DFT results

* rhombohedral Np1 Sc3 Se8 Tl4 (R-3m): r2SCAN+rVV10 shifted to the HSE06 gap ordinary refractive index at 589 nm 2.74, c-axis refractive index at 589 nm 3.42
* rhombohedral Np1 Rb1 S1 Se1 (R3m): r2SCAN+rVV10 shifted to the HSE06 gap ordinary refractive index at 589 nm 2.99, c-axis refractive index at 589 nm 2.35
* (NH4)2VOF4 (Pna21): r2SCAN+U+rVV10 shifted to the HSE06 gap index of refraction for a-polarized light (589 nm) 1.59, refractive index for 589 nm light polarised parallel to the b-axis 1.56, c-axis refractive index at 589 nm 1.61
* Cu2PdCl4 (I4/m): r2SCAN shifted to the HSE06 gap ordinary refractive index at 589 nm 3.94, c-axis refractive index at 589 nm 3.29